DFT results

DFT-LDA predicts that K3Cd2Cl7 (I4/mmm) (remark: doubtful: it includes the strain energy of another functional's geometry) has a ΔEf of -1.63 eV atom⁻¹.
DFT (PBE) predicts that Ba2TiPbO6 (Fm-3m) has a ΔEf of -2.38 eV atom⁻¹.
DFT (PBEsol) predicts that Sc5GaN6 (C2/m) has a ΔEf of -1.74 eV atom⁻¹.
vdW-DF-cx gives SrHfO3 (Imma) (remark: doubtful: it includes the strain energy of another functional's geometry) a ΔEf of -3.65 eV atom⁻¹. Measurements on SrHfO3 (Pnma) find a formation enthalpy of -426.26 kcal/mol (298 K).
PBEsol+D3(BJ) gives Au5HBr4 (I4/mmm) (remark: doubtful: it includes the strain energy of another functional's geometry) a ΔEf of 0.05 eV atom⁻¹.
r2SCAN meta-GGA gives Na3AsSe3 (R3c) a ΔEf of -0.95 eV atom⁻¹.
r2SCAN meta-GGA predicts that MoCr3O8 (Cmmm) (remark: doubtful: it includes the strain energy of another functional's geometry) has a ΔEf of -2.25 eV atom⁻¹.
PET-MAD-S 1.6 (machine-learned potential) predicts that ZrNbTi2Si4 (Pmm2) has a ΔEf of -0.49 eV atom⁻¹.